According to r²SCAN, the 48 Ga atoms in amorphous Ga-Zn oxide (Ga:Zn = 2:1) (defect-free, quenched sample 3) (remark: such values missed their lab check; a learned potential made the glass) has an average absolute nuclear quadrupole coupling constant C_Q of ⁷¹Ga across all sites of 15.0 MHz, an average magnitude of C_Q(⁷¹Ga) for the 37 Ga atoms bonded to 4 O of 14.9 MHz and an average magnitude of C_Q(⁷¹Ga) for the 11 Ga atoms bonded to 5 O of 15.0 MHz. According to HSE06 on r2SCAN geometries, the 14 Ga atoms in amorphous In-Ga-Zn-O (In:Ga:Zn = 2:1:2) (pristine, quenched model 5) (remark: such values missed their lab check; a learned potential made the glass) has an average absolute nuclear quadrupole coupling constant C_Q of ⁷¹Ga across all sites of 16.9 MHz, an average magnitude of C_Q(⁷¹Ga) for the 11 Ga atoms bonded to 4 O of 17.5 MHz and an average magnitude of C_Q(⁷¹Ga) for the 3 Ga atoms bonded to 5 O of 14.8 MHz.